Calculated properties

| formula | space group | functional | E_form [eV per atom] |
|---|---|---|---|
| PbSe₄Sn₃ | #221 | TPSS | -0.5 |